First-principles data

| crystal | space group | system | method | remark | surface energy [J m⁻²] |
|---|---|---|---|---|---|
| Sr₂PdAl(11-20) | R3m | 13.1-Å-thick slab | HSE06 | doubtful: it includes the strain energy of another functional's geometry | 0.60 |
| Ta₂Ti₃C₅(010) | Immm | 4.4-Å-thick slab | PBEsol | - | 2.10 |
| Fe3Al2 | Fdd2 | (010) surface, 6.1 Å film | HISS | doubtful: it includes the strain energy of another functional's geometry | 1.91 |
| V₂MnPd₈(001) | C2/m | 11.7-Å-thick slab | r2SCAN | - | 1.92 |
| Rb₂PBr₅(100) | I4mm | 15.4-Å-thick slab | PET-OMat-S (machine-learned potential) | - | 0.06 |
| Pb6STe5 | P-3m1 | (10-10) surface, 3.9 Å film | HSE06 | - | 0.38 |
| PdNi2Sn4 | C2/m | (001) surface, 15.2 Å film | LDA | doubtful: it includes the strain energy of another functional's geometry | 1.32 |
| ScInMnSe₃(110) | Cmcm | 11.1-Å-thick slab | PBEsol | not the ground state | 0.52 |